Relaxed structures from a DFT study of interstitial H near the interface of amorphous Al2O3 on bixbyite In2O3(001)

They can include metastable forms and reference structures, such as a clean host or a free molecule. Learned potentials proposed many of the starting structures, and made any amorphous part.

A periodic cell (Al44HIn48O138, charge +1), relaxed in r2SCAN:
231
Lattice="10.1571 0 0 0 10.1571 0 0 0 26.5713" pbc="T T T"
O 6.496 4.035 0.115
O 1.962 4.532 0.259
O 3.879 9.475 0.339
In 2.677 7.771 0.937
In 7.876 2.697 1.106
In 0.082 4.968 1.063
In 7.598 7.756 1.129
In 0.213 9.833 1.052
In 5.291 0.574 1.238
In 2.705 2.795 1.218
In 5.34 5.432 1.238
O 9.313 1.24 2.086
O 1.195 6.437 2.135
O 6.306 9.096 2.13
O 4.202 4.035 2.225
O 4.002 6.792 2.324
O 1.716 9.166 2.405
O 3.661 1.339 2.538
O 8.743 4.133 2.474
O 6.788 6.336 2.515
O 9.07 8.656 2.462
O 6.506 1.739 2.618
O 1.374 3.629 2.673
In 7.824 0.117 3.31
In 2.654 5.243 3.299
In 0.476 7.758 3.637
In 4.914 2.672 3.749
In 9.978 2.667 3.663
In 5.516 7.752 3.653
In 2.662 0.148 3.974
In 7.787 5.216 4.043
O 1.345 1.692 4.826
O 6.439 3.669 4.822
O 9.105 6.8 4.801
O 4.003 8.714 4.754
O 8.742 1.257 4.863
O 3.652 4.133 4.904
O 1.728 6.345 4.876
O 6.793 9.182 4.852
O 6.316 6.429 5.234
O 1.25 9.099 5.204
O 4.098 1.325 5.273
O 9.204 4.02 5.251
In 0.151 0.481 6.207
In 2.682 2.691 6.207
In 7.778 2.681 6.21
In 5.218 4.886 6.226
In 0.155 5.572 6.201
In 2.668 7.765 6.199
In 7.754 7.765 6.196
In 5.228 9.949 6.188
O 6.34 1.338 7.175
O 1.256 4.03 7.199
O 4.096 6.423 7.2
O 9.187 9.101 7.176
O 3.641 9.19 7.542
O 1.716 1.266 7.579
O 9.111 1.714 7.64
O 6.797 4.104 7.551
O 8.731 6.345 7.565
O 1.333 6.802 7.642
O 6.413 8.728 7.626
O 4.019 3.645 7.673
In 7.759 0.146 8.383
In 2.665 5.221 8.401
In 5.569 2.66 8.745
In 4.86 7.785 8.729
In 0.499 2.68 8.75
In 9.947 7.76 8.752
In 2.676 0.147 9.092
In 7.778 5.209 9.078
O 6.795 1.236 9.949
O 4.021 1.705 9.931
O 9.123 3.642 9.881
O 3.599 6.374 9.948
O 6.398 6.798 9.865
O 1.329 8.729 9.893
O 8.714 9.186 9.932
O 1.722 4.107 9.98
O 6.369 4.01 10.276
O 4.096 9.129 10.32
O 1.25 1.337 10.356
O 9.163 6.409 10.367
In 5.168 5.522 11.146
In 5.205 0.501 11.315
In 2.677 2.648 11.335
In 7.792 2.677 11.273
In 0.162 4.856 11.296
In 2.695 7.813 11.306
In 7.71 7.785 11.252
In 0.121 9.957 11.288
O 4.135 4.007 12.164
O 1.264 6.413 12.341
O 6.261 9.05 12.275
O 9.19 1.321 12.369
O 6.817 6.036 12.549
O 6.431 1.765 12.637
O 9.081 8.709 12.63
O 8.813 4.055 12.661
O 4.108 6.871 12.688
O 1.688 9.176 12.673
O 1.391 3.629 12.763
O 3.63 1.278 12.855
H 6.209 6.02 13.323
In 7.699 0.102 13.427
In 2.757 5.263 13.384
In 0.423 7.727 13.807
In 4.929 2.719 13.852
In 10.029 2.675 13.903
In 5.366 7.93 14.04
In 8.047 5.201 14.246
In 2.519 0.102 14.295
O 3.883 4.285 14.814
O 8.914 6.978 14.865
O 6.972 8.966 14.894
O 1.058 1.417 15.114
O 6.746 3.567 15.068
O 6.104 6.131 15.075
O 4.066 9.1 15.129
O 8.676 1.101 15.195
O 5.784 1.247 15.219
O 2.168 6.323 15.226
O 9.41 4.086 15.39
O 1.08 8.92 15.442
Al 7.256 1.987 15.79
Al 7.995 8.069 15.956
Al 10.123 0.171 16.124
Al 4.734 0.22 16.168
Al 6.007 4.762 16.191
O 3.338 1.258 16.305
Al 3.083 4.948 16.289
O 1.637 3.895 16.415
Al 1.695 7.32 16.673
Al 1.896 2.126 16.778
Al 0.097 4.772 16.765
O 9.118 9.049 16.942
O 4.645 4.126 17.119
O 0.138 6.509 17.184
O 7.455 4.891 17.336
O 7.001 7.571 17.311
O 7.315 2.062 17.549
O 0.61 1.093 17.551
O 2.876 6.151 17.628
O 5.577 9.915 17.601
O 1.465 8.524 18.016
O 9.769 3.951 18.334
Al 7.996 3.49 18.391
Al 7.563 6.316 18.388
Al 9.874 8.134 18.38
O 2.44 2.808 18.489
Al 4.171 3.221 18.56
Al 5.847 8.305 18.581
Al 6.525 0.821 18.731
O 4.136 8.026 18.981
Al 0.748 0.715 19.295
O 5.013 1.831 19.37
Al 1.091 3.599 19.402
Al 3.386 6.255 19.399
O 6.188 6.602 19.387
O 8.883 6.95 19.425
Al 2.59 8.736 19.364
O 6.842 9.397 19.584
O 9.748 9.532 19.622
O 6.931 3.931 19.695
O 4.281 4.587 19.652
O 2.453 0.29 19.761
O 7.712 1.449 20.036
O 0.293 2.199 20.185
O 1.885 4.878 20.295
O 2.091 7.327 20.281
Al 5.937 5.329 20.595
Al 8.238 9.84 20.67
Al 3.936 1.032 20.774
Al 6.493 2.583 20.906
O 4.29 6.292 21.206
Al 8.566 6.79 21.248
Al 3.682 4.258 21.421
O 3.1 2.493 21.509
Al 9.273 2.28 21.587
Al 1.662 6.185 21.645
O 5.543 1.236 21.724
O 7.305 5.689 21.724
O 5.448 3.957 21.774
O 7.901 8.377 21.795
O 3.739 9.511 21.763
O 9.17 0.547 22.022
O 10.05 6.128 21.995
O 7.763 2.97 22.091
Al 3.999 7.739 22.201
O 0.162 3.405 22.514
O 2.519 4.691 22.725
Al 1.841 2.869 22.829
O 1.494 0.985 22.937
O 2.401 7.373 22.852
Al 6.936 4.246 23.081
Al 2.937 0.009 23.197
Al 6.952 8.3 23.343
Al 0.012 0.084 23.402
Al 9.953 4.971 23.403
Al 5.739 1.194 23.472
O 5.226 7.756 23.491
O 0.113 8.579 23.949
O 6.911 10.031 23.972
O 4.117 0.929 24.115
O 6.168 2.742 24.153
O 8.429 4.676 24.164
O 6.122 5.404 24.159
O 7.955 7.377 24.434
Al 1.758 7.718 24.534
O 1.677 3.151 24.608
O 0.854 5.888 24.557
O 2.497 9.365 24.652
O 9.501 1.063 24.781
Al 4.837 6.373 24.888
Al 2.34 4.881 25.138
O 4.125 4.6 25.33
Al 7.489 5.796 25.261
Al 7.933 0.358 25.371
O 3.138 6.821 25.433
Al 9.454 7.773 25.389
Al 0.479 2.257 25.573
Al 5.281 3.276 25.573
Al 3.237 0.48 25.745
O 6.028 6.745 26.286
O 0.883 8.08 26.321
O 8.616 9.152 26.303
O 4.231 2.013 26.428
O 1.601 1.176 26.528
O 6.947 1.179 26.511
O 8.795 6.342 26.54
O 9.597 3.23 26.553

A periodic cell (Al44HIn48O138, net moment 1 μB), relaxed in r2SCAN:
231
Lattice="10.1571 0 0 0 10.1571 0 0 0 26.5713" pbc="T T T"
O 6.505 4.049 0.098
O 1.966 4.524 0.255
O 3.888 9.477 0.328
In 2.681 7.776 0.939
In 7.881 2.701 1.101
In 0.091 4.966 1.072
In 7.609 7.76 1.131
In 0.216 9.838 1.053
In 5.296 0.577 1.234
In 2.711 2.794 1.224
In 5.353 5.439 1.245
O 9.316 1.247 2.075
O 1.204 6.445 2.123
O 6.314 9.101 2.117
O 4.21 4.035 2.211
O 4.011 6.796 2.315
O 1.725 9.172 2.39
O 3.667 1.34 2.525
O 8.744 4.138 2.463
O 6.801 6.342 2.507
O 9.08 8.664 2.453
O 6.512 1.747 2.606
O 1.372 3.641 2.664
In 7.829 0.124 3.312
In 2.662 5.251 3.3
In 0.482 7.762 3.637
In 4.922 2.676 3.747
In 9.979 2.675 3.665
In 5.521 7.761 3.652
In 2.667 0.153 3.97
In 7.795 5.221 4.042
O 4.003 8.721 4.739
O 1.348 1.698 4.808
O 6.448 3.675 4.813
O 9.11 6.803 4.789
O 6.794 9.187 4.839
O 8.746 1.266 4.86
O 3.66 4.14 4.885
O 1.732 6.353 4.868
O 9.209 4.025 5.245
O 6.321 6.433 5.215
O 1.252 9.107 5.191
O 4.099 1.331 5.258
In 0.155 0.489 6.202
In 2.682 2.702 6.192
In 7.778 2.689 6.215
In 5.226 4.895 6.215
In 0.16 5.58 6.206
In 2.673 7.777 6.198
In 7.755 7.764 6.188
In 5.224 9.956 6.187
O 6.336 1.349 7.161
O 1.267 4.042 7.19
O 4.111 6.438 7.181
O 9.188 9.109 7.157
O 3.646 9.197 7.535
O 1.718 1.27 7.559
O 4.021 3.654 7.64
O 6.798 4.111 7.554
O 8.734 6.351 7.557
O 1.343 6.813 7.64
O 6.41 8.723 7.606
O 9.103 1.726 7.654
In 7.749 0.128 8.36
In 2.707 5.246 8.394
In 0.513 2.687 8.73
In 5.541 2.682 8.739
In 4.867 7.782 8.743
In 9.952 7.784 8.741
In 2.676 0.155 9.085
In 7.751 5.242 9.083
O 6.737 1.198 9.902
O 4.001 1.73 9.933
O 9.157 3.675 9.925
O 1.764 4.109 9.94
O 6.412 6.808 9.857
O 1.328 8.747 9.891
O 8.716 9.203 9.93
O 3.639 6.366 9.966
O 1.241 1.359 10.344
O 6.374 4.019 10.295
O 9.182 6.426 10.344
O 4.089 9.144 10.311
In 7.798 2.562 11.11
In 0.252 4.94 11.17
In 5.16 0.524 11.334
In 2.652 2.666 11.341
In 5.254 5.577 11.286
In 2.699 7.822 11.294
In 7.712 7.803 11.278
In 0.124 9.979 11.293
O 4.091 4.03 12.179
O 1.229 6.447 12.342
O 6.262 9.139 12.253
O 9.181 1.363 12.362
O 6.428 1.837 12.631
O 6.817 6.378 12.639
O 9.085 8.769 12.649
O 1.206 3.694 12.695
O 4.033 6.864 12.691
O 1.685 9.19 12.673
O 8.328 3.878 12.848
O 3.591 1.31 12.855
H 7.59 3.365 13.239
In 7.668 0.131 13.427
In 2.709 5.284 13.384
In 0.406 7.767 13.808
In 4.885 2.733 13.863
In 5.493 7.768 13.94
In 9.98 2.703 13.963
In 2.555 0.063 14.3
In 7.848 5.453 14.268
O 3.757 4.226 14.813
O 8.924 7.083 14.933
O 6.955 8.997 14.91
O 4.139 9.034 15.029
O 1.066 1.426 15.106
O 6.71 3.575 15.118
O 5.771 1.244 15.204
O 8.674 1.161 15.211
O 2.115 6.306 15.248
O 9.378 4.271 15.287
O 6.044 6.151 15.289
O 1.098 8.926 15.468
Al 7.217 1.99 15.806
Al 7.994 8.165 15.999
Al 4.765 0.133 16.11
Al 10.148 0.196 16.125
O 3.336 1.164 16.29
Al 6.015 4.737 16.291
Al 3.04 4.942 16.289
O 1.587 3.882 16.436
Al 0.058 4.809 16.731
Al 1.678 7.333 16.675
Al 1.921 2.107 16.756
O 9.134 9.118 16.975
O 4.61 4.091 17.123
O 0.118 6.535 17.222
O 7.469 4.884 17.394
O 7.067 7.617 17.372
O 0.63 1.103 17.555
O 7.292 2.063 17.564
O 2.855 6.142 17.635
O 5.585 9.896 17.592
O 1.472 8.53 18.035
O 9.758 3.948 18.312
Al 7.999 3.472 18.422
Al 7.601 6.329 18.409
Al 9.879 8.148 18.39
O 2.448 2.787 18.481
Al 4.167 3.203 18.573
Al 5.853 8.296 18.595
Al 6.511 0.813 18.73
O 4.141 8.006 18.989
Al 0.761 0.718 19.293
O 5.011 1.814 19.379
Al 1.089 3.603 19.358
Al 3.349 6.227 19.401
O 6.208 6.593 19.395
Al 2.604 8.732 19.371
O 8.905 6.963 19.462
O 6.818 9.407 19.615
O 9.752 9.543 19.635
O 6.925 3.915 19.717
O 4.283 4.573 19.66
O 2.462 0.285 19.773
O 7.719 1.452 20.034
O 0.3 2.209 20.176
O 1.873 4.898 20.247
O 2.1 7.335 20.302
Al 5.945 5.323 20.598
Al 8.238 9.841 20.673
Al 3.942 1.023 20.779
Al 6.499 2.574 20.918
O 4.294 6.274 21.215
Al 8.573 6.792 21.267
Al 3.704 4.253 21.429
O 3.112 2.491 21.511
Al 9.278 2.28 21.578
Al 1.663 6.176 21.645
O 5.55 1.23 21.732
O 7.313 5.684 21.73
O 5.457 3.951 21.787
O 7.905 8.379 21.805
O 3.747 9.504 21.766
O 9.173 0.55 22.022
O 10.055 6.121 22.007
O 7.771 2.963 22.098
Al 3.998 7.729 22.198
O 0.162 3.4 22.51
O 2.504 4.69 22.69
Al 1.842 2.867 22.817
O 1.5 0.981 22.928
O 2.405 7.365 22.859
Al 6.945 4.244 23.085
Al 2.94 0.003 23.196
Al 6.952 8.299 23.349
Al 0.016 0.084 23.399
Al 9.959 4.961 23.41
Al 5.743 1.192 23.479
O 5.227 7.753 23.488
O 0.114 8.577 23.942
O 6.915 10.029 23.975
O 4.118 0.927 24.111
O 6.173 2.74 24.153
O 8.434 4.672 24.169
O 6.128 5.404 24.156
O 7.957 7.372 24.431
Al 1.761 7.716 24.54
O 1.681 3.155 24.594
O 0.863 5.88 24.556
O 2.497 9.366 24.651
O 9.508 1.066 24.775
Al 4.84 6.37 24.885
Al 2.341 4.882 25.145
O 4.122 4.596 25.298
Al 7.489 5.791 25.269
Al 7.941 0.363 25.369
O 3.143 6.819 25.434
Al 9.455 7.774 25.387
Al 0.486 2.262 25.569
Al 5.283 3.281 25.569
Al 3.241 0.485 25.743
O 6.028 6.745 26.278
O 0.887 8.076 26.308
O 8.621 9.155 26.295
O 4.236 2.019 26.419
O 1.608 1.179 26.517
O 6.951 1.188 26.5
O 9.601 3.236 26.543
O 8.8 6.344 26.536

A periodic cell (Al44HIn48O138, charge -1), relaxed in r2SCAN:
231
Lattice="10.1571 0 0 0 10.1571 0 0 0 26.5713" pbc="T T T"
O 6.571 4.037 0.09
O 1.953 4.514 0.182
O 3.876 9.415 0.311
In 2.648 7.726 0.927
In 0.099 4.935 1.041
In 7.88 2.675 1.134
In 7.6 7.717 1.144
In 0.205 9.803 1.072
In 5.267 0.532 1.249
In 2.713 2.799 1.187
In 5.318 5.4 1.198
O 9.305 1.219 2.082
O 1.19 6.418 2.11
O 6.306 9.071 2.115
O 4.208 4 2.202
O 3.993 6.761 2.286
O 9.068 8.634 2.449
O 1.719 9.132 2.387
O 3.647 1.32 2.513
O 8.753 4.126 2.464
O 6.768 6.299 2.492
O 6.496 1.717 2.603
O 1.369 3.623 2.629
In 7.819 0.103 3.322
In 2.654 5.227 3.296
In 0.475 7.735 3.639
In 5.501 7.73 3.648
In 4.913 2.657 3.746
In 9.981 2.668 3.669
In 2.656 0.137 3.968
In 7.783 5.206 4.04
O 3.991 8.707 4.727
O 1.346 1.69 4.803
O 6.44 3.655 4.814
O 9.095 6.793 4.78
O 6.776 9.178 4.838
O 8.735 1.259 4.859
O 3.654 4.125 4.879
O 1.723 6.335 4.858
O 9.205 4.014 5.245
O 6.311 6.423 5.212
O 1.236 9.096 5.184
O 4.098 1.32 5.256
In 0.141 0.479 6.205
In 2.683 2.693 6.199
In 7.772 2.684 6.228
In 5.214 4.886 6.218
In 0.151 5.571 6.207
In 2.663 7.765 6.192
In 7.749 7.769 6.188
In 5.223 9.955 6.197
O 6.325 1.35 7.215
O 1.271 4.038 7.188
O 4.094 6.426 7.179
O 9.174 9.111 7.172
O 8.73 6.357 7.535
O 3.637 9.19 7.521
O 1.707 1.268 7.552
O 6.788 4.121 7.553
O 1.339 6.809 7.636
O 6.41 8.735 7.616
O 9.098 1.716 7.652
O 4.012 3.651 7.658
In 7.74 0.152 8.403
In 2.682 5.236 8.419
In 0.513 2.697 8.727
In 4.862 7.761 8.72
In 9.949 7.781 8.739
In 5.556 2.712 8.769
In 2.658 0.146 9.065
In 7.757 5.269 9.066
O 9.151 3.709 9.819
O 4.003 1.722 9.92
O 6.413 6.832 9.855
O 1.323 8.75 9.886
O 8.718 9.228 9.946
O 6.762 1.259 10.026
O 1.72 4.133 9.989
O 3.647 6.346 9.976
O 1.253 1.37 10.348
O 6.389 4.053 10.313
O 9.189 6.452 10.334
O 4.073 9.107 10.283
In 7.886 2.698 11.152
In 5.13 0.467 11.26
In 2.68 2.701 11.318
In 0.151 4.905 11.287
In 5.266 5.597 11.293
In 2.673 7.793 11.276
In 7.729 7.81 11.266
In 0.136 9.993 11.287
O 4.144 4.029 12.221
O 6.303 9.247 12.278
O 9.194 1.373 12.389
O 1.235 6.434 12.358
O 6.806 6.422 12.636
O 8.755 4.113 12.654
O 4.037 6.901 12.704
O 9.116 8.75 12.655
O 1.692 9.19 12.667
O 3.692 1.278 12.838
O 6.607 2.111 12.828
O 1.394 3.657 12.782
H 7.087 2.738 13.399
In 2.738 5.304 13.393
In 7.772 0.096 13.454
In 0.423 7.742 13.82
In 4.78 2.754 13.934
In 10.023 2.766 13.932
In 5.507 7.775 13.952
In 7.91 5.366 14.158
In 2.549 0.068 14.272
O 3.877 4.373 14.866
O 8.948 7.014 14.937
O 6.976 8.989 14.908
O 1.084 1.447 15.124
O 6.753 3.584 15.102
O 4.139 9.075 15.058
O 8.687 1.138 15.233
O 5.789 1.286 15.195
O 6.143 6.182 15.285
O 2.115 6.33 15.27
O 9.383 4.208 15.371
O 1.112 8.94 15.469
Al 7.253 2.005 15.817
Al 7.997 8.101 15.967
Al 4.759 0.205 16.095
Al 10.148 0.202 16.125
Al 6.026 4.749 16.25
O 3.366 1.265 16.324
Al 3.085 5.013 16.325
O 1.645 3.936 16.475
Al 1.713 7.385 16.677
Al 1.908 2.144 16.78
Al 0.084 4.819 16.77
O 9.129 9.087 16.947
O 4.651 4.111 17.171
O 0.185 6.544 17.276
O 7.476 4.895 17.39
O 7.045 7.646 17.37
O 5.636 9.986 17.544
O 0.612 1.122 17.567
O 7.328 2.097 17.574
O 3.03 6.269 17.622
O 1.442 8.589 18.02
Al 8.018 3.512 18.432
O 9.787 3.984 18.382
Al 7.47 6.324 18.403
Al 9.847 8.13 18.361
O 2.419 2.819 18.54
Al 5.863 8.425 18.5
Al 4.146 3.229 18.602
Al 6.525 0.868 18.728
O 4.18 8.223 18.975
O 5.954 6.512 19.249
Al 0.724 0.713 19.3
Al 3.77 6.419 19.326
Al 2.573 8.762 19.338
O 4.998 1.828 19.39
O 8.777 6.97 19.44
Al 1.085 3.591 19.479
O 6.822 9.426 19.588
O 9.728 9.518 19.643
O 6.898 3.925 19.708
O 4.2 4.589 19.714
O 2.42 0.292 19.794
O 7.697 1.457 20.042
O 2.177 7.253 20.139
O 0.26 2.181 20.213
O 1.81 4.726 20.614
Al 5.897 5.291 20.611
Al 8.212 9.864 20.678
Al 3.932 1.011 20.784
Al 6.489 2.573 20.923
O 4.371 6.354 21.203
Al 8.506 6.825 21.252
O 3.09 2.434 21.53
Al 3.619 4.22 21.491
Al 1.563 6.295 21.485
Al 9.304 2.286 21.649
O 5.55 1.212 21.737
O 7.259 5.716 21.684
O 5.432 3.932 21.782
O 7.852 8.403 21.803
O 3.727 9.486 21.764
O 9.14 0.549 22.044
O 9.998 6.161 21.957
O 7.778 2.99 22.086
Al 3.997 7.729 22.232
O 0.207 3.398 22.574
O 2.353 7.318 22.76
O 1.465 0.937 22.927
Al 1.889 2.811 22.915
O 2.769 4.495 23.039
Al 6.903 4.223 23.092
Al 2.914 10.143 23.187
Al 10.146 0.05 23.41
Al 9.934 4.976 23.38
Al 6.924 8.3 23.366
Al 5.713 1.175 23.487
O 5.206 7.766 23.524
O 0.093 8.537 23.92
O 6.888 10.022 23.991
O 4.085 0.906 24.107
O 6.151 2.728 24.149
O 8.406 4.677 24.131
O 6.098 5.4 24.134
O 7.942 7.355 24.416
O 0.868 5.838 24.491
Al 1.735 7.643 24.498
O 2.495 9.296 24.614
O 1.7 3.008 24.678
O 9.481 1.024 24.784
Al 4.841 6.351 24.91
Al 2.412 4.791 25.031
Al 7.471 5.769 25.268
O 3.135 6.762 25.334
Al 7.914 0.34 25.391
Al 9.435 7.754 25.386
O 4.204 4.586 25.515
Al 0.464 2.188 25.611
Al 5.326 3.222 25.628
Al 3.215 0.425 25.742
O 6.041 6.738 26.27
O 0.88 8.025 26.275
O 8.603 9.129 26.298
O 4.232 1.959 26.419
O 1.585 1.089 26.541
O 6.916 1.188 26.495
O 9.582 3.191 26.546
O 8.795 6.32 26.514

A periodic cell (Al44HIn48O138, charge -1), relaxed in r2SCAN:
231
Lattice="10.1571 0 0 0 10.1571 0 0 0 26.5713" pbc="T T T"
O 6.578 4.038 0.086
O 1.955 4.517 0.182
O 3.877 9.411 0.309
In 2.648 7.722 0.926
In 0.1 4.933 1.038
In 7.881 2.671 1.131
In 7.601 7.712 1.141
In 0.206 9.797 1.071
In 5.269 0.529 1.247
In 2.715 2.798 1.183
In 5.315 5.396 1.191
O 9.305 1.213 2.078
O 1.19 6.414 2.111
O 6.307 9.067 2.111
O 4.211 3.996 2.2
O 3.994 6.757 2.283
O 9.07 8.626 2.449
O 1.72 9.127 2.385
O 3.647 1.316 2.507
O 8.757 4.121 2.46
O 6.769 6.292 2.486
O 6.499 1.711 2.603
O 1.371 3.618 2.626
In 7.821 0.095 3.321
In 2.656 5.222 3.296
In 0.478 7.729 3.641
In 5.505 7.721 3.642
In 4.912 2.65 3.744
In 9.983 2.661 3.663
In 2.658 0.13 3.962
In 7.786 5.197 4.032
O 3.994 8.697 4.724
O 1.347 1.683 4.798
O 6.442 3.651 4.805
O 9.1 6.78 4.782
O 6.782 9.159 4.832
O 8.743 1.247 4.854
O 3.655 4.119 4.875
O 1.727 6.33 4.861
O 4.091 1.309 5.247
O 9.208 4.006 5.238
O 6.315 6.411 5.203
O 1.244 9.089 5.183
In 0.151 0.473 6.202
In 2.679 2.685 6.192
In 7.774 2.674 6.213
In 5.222 4.878 6.213
In 0.153 5.561 6.209
In 7.75 7.745 6.186
In 2.669 7.761 6.196
In 5.221 9.938 6.183
O 6.329 1.335 7.159
O 1.268 4.029 7.189
O 4.111 6.426 7.179
O 9.183 9.094 7.155
O 3.643 9.186 7.53
O 1.714 1.257 7.554
O 4.018 3.641 7.636
O 6.796 4.101 7.553
O 8.732 6.339 7.553
O 1.342 6.801 7.637
O 6.409 8.709 7.602
O 9.1 1.715 7.651
In 7.745 0.118 8.358
In 2.708 5.237 8.398
In 0.509 2.681 8.728
In 5.541 2.677 8.739
In 4.866 7.773 8.743
In 9.954 7.777 8.741
In 2.678 0.151 9.082
In 7.75 5.238 9.084
O 6.739 1.194 9.905
O 4 1.732 9.941
O 9.161 3.679 9.924
O 1.765 4.108 9.947
O 6.414 6.807 9.865
O 1.329 8.745 9.893
O 8.716 9.204 9.935
O 3.643 6.36 9.975
O 1.242 1.361 10.343
O 6.376 4.016 10.305
O 9.182 6.431 10.348
O 4.092 9.142 10.31
In 7.813 2.561 11.104
In 0.256 4.948 11.177
In 5.163 0.525 11.329
In 2.649 2.671 11.343
In 5.262 5.582 11.293
In 2.699 7.823 11.292
In 7.714 7.802 11.282
In 0.122 9.984 11.287
O 4.091 4.042 12.197
O 6.26 9.145 12.262
O 9.198 1.374 12.377
O 1.234 6.455 12.36
O 6.442 1.852 12.63
O 1.228 3.707 12.723
O 6.822 6.386 12.663
O 4.034 6.881 12.709
O 9.082 8.774 12.661
O 1.682 9.201 12.676
O 3.596 1.328 12.875
O 8.356 3.892 12.871
H 7.601 3.378 13.228
In 7.677 0.147 13.416
In 2.717 5.297 13.402
In 4.9 2.769 13.841
In 0.404 7.779 13.81
In 5.49 7.79 13.946
In 9.992 2.722 13.977
In 2.541 0.087 14.287
In 7.869 5.465 14.288
O 3.838 4.305 14.847
O 6.954 9.023 14.906
O 8.943 7.089 14.98
O 6.73 3.601 15.119
O 4.129 9.085 15.058
O 8.686 1.172 15.227
O 5.772 1.296 15.2
O 1.086 1.46 15.151
O 9.404 4.277 15.345
O 6.066 6.188 15.32
O 2.113 6.325 15.273
O 1.1 8.953 15.473
Al 7.232 2.016 15.807
Al 7.988 8.189 15.989
Al 4.75 0.212 16.104
Al 10.15 0.222 16.14
Al 5.99 4.741 16.273
Al 3.081 5.001 16.311
O 3.347 1.232 16.389
O 1.635 3.936 16.493
Al 1.716 7.389 16.677
Al 1.911 2.147 16.808
Al 0.092 4.837 16.777
O 9.124 9.134 16.978
O 4.619 4.106 17.176
O 0.185 6.559 17.285
O 7.463 4.901 17.385
O 7.048 7.662 17.369
O 5.643 9.985 17.543
O 0.6 1.139 17.585
O 7.32 2.104 17.568
O 3.027 6.267 17.615
O 1.443 8.6 18.016
Al 8.01 3.516 18.429
O 9.777 3.997 18.384
Al 7.473 6.335 18.394
Al 9.852 8.143 18.369
Al 5.861 8.428 18.504
O 2.407 2.825 18.561
Al 4.132 3.227 18.613
Al 6.524 0.871 18.725
O 4.176 8.226 18.973
O 5.956 6.517 19.241
Al 0.721 0.724 19.315
Al 3.76 6.422 19.32
Al 2.573 8.773 19.335
O 4.995 1.83 19.393
O 8.776 6.979 19.439
Al 1.073 3.603 19.489
O 6.819 9.43 19.593
O 6.89 3.929 19.704
O 4.195 4.594 19.716
O 9.733 9.523 19.659
O 2.417 0.298 19.802
O 7.694 1.462 20.037
O 2.169 7.261 20.132
O 0.253 2.193 20.223
O 1.806 4.735 20.625
Al 5.893 5.296 20.605
Al 8.209 9.87 20.681
Al 3.932 1.015 20.787
Al 6.487 2.577 20.92
O 4.369 6.362 21.198
Al 8.5 6.831 21.25
O 3.09 2.439 21.533
Al 3.619 4.226 21.497
Al 1.553 6.31 21.479
O 5.551 1.216 21.738
Al 9.304 2.293 21.661
O 7.253 5.722 21.681
O 5.431 3.937 21.78
O 7.849 8.408 21.805
O 3.728 9.488 21.765
O 9.134 0.556 22.05
O 9.992 6.168 21.956
O 7.777 2.998 22.082
Al 3.997 7.732 22.231
O 0.209 3.402 22.584
O 2.35 7.321 22.757
O 1.464 0.938 22.927
Al 1.892 2.812 22.921
Al 6.899 4.229 23.087
O 2.781 4.491 23.053
Al 2.912 10.143 23.187
Al 10.144 0.05 23.41
Al 9.931 4.982 23.38
Al 6.922 8.301 23.367
Al 5.712 1.176 23.488
O 5.204 7.767 23.525
O 0.092 8.537 23.919
O 6.887 10.023 23.992
O 4.084 0.906 24.107
O 6.15 2.73 24.147
O 8.403 4.68 24.128
O 6.095 5.402 24.132
O 7.941 7.355 24.416
O 0.868 5.84 24.49
Al 1.734 7.642 24.496
O 2.494 9.295 24.613
O 1.705 3.003 24.684
O 9.482 1.022 24.785
Al 4.842 6.356 24.909
Al 2.417 4.791 25.031
Al 7.468 5.767 25.268
O 3.134 6.761 25.329
Al 7.915 0.339 25.391
Al 9.434 7.752 25.384
O 4.209 4.589 25.528
Al 0.466 2.185 25.612
Al 5.33 3.221 25.628
Al 3.215 0.423 25.742
O 6.042 6.739 26.269
O 0.88 8.022 26.274
O 8.603 9.127 26.298
O 4.234 1.957 26.418
O 1.586 1.086 26.542
O 6.915 1.188 26.492
O 9.584 3.189 26.545
O 8.796 6.318 26.511
